cubic MgNi$_2$Ga (space group Fm$\bar{3}$m), compare: mixture by PBEsol against the same mixture relaxed again → PBEsol energy relative to the mixture of competing phases 48 meV atom⁻¹
(100) orthorhombic Pt$_{27}$Cu$_5$ surface (space group Cmmm) by DFT-r2SCAN → E$_{surf}$ 2.06 J/m^2
orthorhombic Li$_2$Si$_2$O$_5$ (space group Pbcm) by DFT-r2SCAN → theoretical density 2.38 g/cc, formation energy ΔE$_{cp}$ relative to the most competing phases -2 meV atom⁻¹, cohesion energy 5.80 eV per atom; vs observed: Li2Si2O5 (phase not stated): density = 2.454 g/cm³
rhombohedral Tl$_8$Ge$_5$O$_{14}$ (space group R$\bar{3}$c) by DFT-HSE06 → computed lowest direct bandgap 3.17 eV, computed band gap in the presence of spin-orbit coupling 3.06 eV, theoretical density 6.68 g/cc, formation energy ΔE$_{cp}$ relative to the most competing phases -38 meV atom⁻¹
tetragonal LiNbN$_2$ (space group I$\bar{4}$2d) by DFT-r2SCAN → enthalpy of formation -1.05 eV per atom
tetragonal BaAgZrSbO$_6$ (space group P4/nmm) by DFT-r2SCAN → cell volume per atom 13.5 Å3/atom
Sr3MgGe5O14 (space group P321) by DFT-r2SCAN → STH binding energy 0.92 eV, hole polaron level above the VBM 2.50 eV
K2Nb5O9 (space group P4/mmm), (001) surface by DFT-r2SCAN → E$_{surf}$ 0.95 J/m^2
rhombohedral Ca$_6$BeTh$_6$F$_{30}$ (space group R$\bar{3}$) by r²SCAN+rVV10 → cell volume per atom 13.7 Å3/atom
monoclinic Sm$_2$Ti$_2$O$_7$ by DFT-HSE06 (remark: 4f levels left out) → computed lowest direct bandgap 4.61 eV; vs observed: Sm2Ti2O7 (pyrochlore, Fd-3m): optical gap = 3.8 eV (powder, 298 K, direct, UV-visible absorption Tauc plot)
manganotapiolite (MnTa$_2$O$_6$), (110) surface plane by DFT-r2SCAN → E$_{surf}$ 0.96 J/m^2
tetragonal PdCd$_4$ (space group I4/m) by r²SCAN+rVV10 → theoretical density 9.91 g/cc, formation energy ΔE$_{cp}$ relative to the most competing phases 30 meV atom⁻¹, cohesion energy 2.16 eV per atom, total DOS at the Fermi energy 0.24 per eV per atom